DFT results

r2SCAN meta-GGA gives monoclinic MoZrBaN4 (space group P21/m, monoclinic) an electrons per atom (filled shells, Ba 5p) of 6.0, a band centre from the valence band top (filled shells, Ba 5p) of -11.90 eV, an electrons per atom (filled shells, Zr 4d) of 2.0, a band centre from the valence band top (filled shells, Zr 4d) of -2.83 eV, an electrons per atom (filled shells, Mo 4d) of 3.9 and a band centre from the valence band top (filled shells, Mo 4d) of -3.74 eV. r2SCAN+rVV10 predicts that monoclinic BiSnPt2Ba (space group P21/m, monoclinic) has a bulk modulus of 90 GPa.